Simulation summary

According to r2SCAN+rVV10 shifted to the HSE06 gap, AuCl (I41/amd) has a RI (long-wavelength limit) of 2.35, an optical permittivity ε_opt of 5.53, a refractive index n (λ = 589 nm) of 2.56, a birefringence in the long-wavelength limit of 0.090, a 589 nm birefringence of 0.245 and a direct absorption edge (α = 1 μm⁻¹) of 2.21 eV.

According to r2SCAN+U, Li5CrCl8 (Cmmm) has a net spin moment of 0.21 Bohr magnetons per atom.

According to r²SCAN, Zr3IrGa3 (Cmcm) has an interband imaginary permittivity ε″ at 3 eV of 12 and an interband imaginary permittivity ε″ at 5 eV of 8.8.

According to r²SCAN, SrGa2Al (Pnma) has an unscreened Drude plasma frequency ħω_p of 3.25 eV, a smallest principal Drude plasma energy ħω_p of 1.93 eV, a lowest plasmon energy ħω_pl of 12.67 eV, a solar absorptance αs (opaque) of 46 %, a luminous transmittance T_lum for a 10 nm thin film of 17 % and a spectral width of the hyperbolic regime of 0.19 eV.

At the r2SCAN with spin–orbit coupling level, Y2NICl2 (C2/m) shows a r2SCAN gap with SOC of 2.19 eV.

At the HSE06 level, SrCeCu2Si2 (P-3m1) shows a calculated Eg of 0.11 eV.

According to r²SCAN, BaLa3 (R-3m) has an average volume per atom of 42.8 Å3/atom.

At the r²SCAN level, VCrCo6 (P-6m2) shows an average volume per atom of 10.9 Å3/atom.

According to r²SCAN, Ti4Nb2In2C (I4/mmm) has a ħω_p of 2.78 eV, a r.m.s. Fermi speed of 2.82 ×10⁵ m/s, an electrical resistivity times electron MFP of 18.9 ×10⁻¹⁶ Ω m², a ħω_p,min of 2.33 eV, a largest principal plasma frequency of 2.98 eV and a product of resistivity and electron mean free path along the most favourable axis of 16.7 ×10⁻¹⁶ Ω m².

According to r²SCAN, ThAsSe (P4/nmm) has a reflectance trough wavelength of 570 nm and a reflectance R(λ_dip) of 24 %.

At the r²SCAN level, CaSnO3 (Imma) shows a me* of 0.39 m_0.

According to r²SCAN, V4Rh5Cu (P4/mmm) has a net spin moment of 0.00 Bohr magnetons per atom.